TASK predicts that Mg3Hg3SSe5 (P3m1, no. 156) has a conduction-band effective mass of 0.17 mₑ. HSE06 predicts that ZrNi3Ge2Si2 (Pm) has a D(E) averaged from about 0.2 eV below to about 0.2 eV above E_F of 0.258 states/eV per atom, a Hill-averaged shear modulus G_H of 53.08 GPa, a Young's modulus E in the Hill approximation of 139.9 GPa, an isotropic Poisson ratio (VRH) of 0.318, a longitudinal wave velocity of the polycrystalline aggregate of 5.386 km s⁻¹ and a speed of sound (shear waves, polycrystal) of 2.784 km s⁻¹. LDA predicts that Al5GaP5As (P3m1, no. 156) has a calculated E_g (direct) of 1.650 eV. GFN1-xTB (tight binding) gives a freestanding sheet of niobium disulfide (+1% in-plane uniaxial strain perpendicular to the shortest lattice vector) a minimum optical phonon frequency ω_min at the Γ point (imaginary modes negative) of 116.6 cm-1. AM05 predicts that wolframite-type indium tantalate has a calculated E_g (direct) of 3.659 eV. PET-OMAD-S+D3(BJ) (machine-learned potential) gives Al2TeSe (P-3m1) a formation energy from the elements of -0.4 eV/atom. PBEsol predicts that RuNaO3 (P21/m, no. 11) has a cell volume per atom of 12 A^3/atom. rVV10 predicts that FeCa2O3Br (P4/nmm, no. 129) (remark: not the ground state) has a net spin moment of 0.6 μB per atom. sX-LDA gives ReTiTe4 (Pmmn, no. 59) a calculated energy gap of 0.0 eV. HISS predicts that Mo3V (Fm-3m, no. 225) (external pressure of 7.5 GPa) has a D(E) averaged from about 0.2 eV below to about 0.2 eV above E_F of 0.360 states/eV per atom and a mean Fermi velocity ⟨v_F⟩ of 8.612 10⁵ m/s. HISS predicts that FeHfH (Pmma, no. 51) has a D(E) averaged from about 0.2 eV below to about 0.2 eV above E_F of 0.154 states/eV per atom, a spin polarization near the Fermi level of 82.59 % and a maximum spin magnetic moment on a single atom of 1.695 μ_B. PBEsol predicts that Ga6CoBa (P4/mmm, no. 123) (external pressure of 15 GPa) has a cell volume per atom of 16 A^3/atom. PBEsol predicts that Pd3Co (P4/nmm, no. 129) has a ρ of 11.55 g/cm³, an average nearest-neighbor distance of 2.593 Å, a lattice constant a of 2.680 Å, a cell length c of 15.14 Å and an average distance from the Pd site to its 12 nearest neighbors of 2.720 Å. PBEsol+D3 gives RbLaSe2 (R-3m) (on the lattice of RbLaS2) an elastic stiffness constant C13 of 40.38 GPa, an elastic stiffness constant C33 of 75.62 GPa, an elastic stiffness constant C44 of 33.73 GPa, an isotropic Poisson ratio (VRH) of 0.299, a longitudinal wave velocity of the polycrystalline aggregate of 4.002 km s⁻¹ and a speed of sound (shear waves, polycrystal) of 2.142 km s⁻¹. optPBE-vdW predicts that RhIrV3 (Cmcm, no. 63) (remark: doubtful: it includes the strain energy of another functional's geometry) has an energy per atom referenced to the Cmmm atomic arrangement of -0.374 meV/atom. PBEsol+DMFT predicts that CoV11 (Immm, no. 71) (uniaxial strain ∥ [001]: -1.2%) has a largest screened d-shell local moment in the paramagnetic phase of 0.248 μ_B, an instantaneous d-shell moment (maximum over sites) of 1.904 μ_B and a quasiparticle mass enhancement 1/Z of 1.305.